Calculated properties

When CoThB (P4/nmm) is calculated with DFT (r2SCAN), the ρ is 10.23 g/cm3, the formation energy ΔEcp relative to the most competing phases is 25 meV per atom, the cohesive energy is 6.00 eV atom⁻¹ and the total density of states (TDOS) at EF is 0.46 per eV per atom.

When TcMo2KTe3 (P21/m) is calculated with r2SCAN+rVV10, the cell volume per atom is 25.9 Å^3/atom.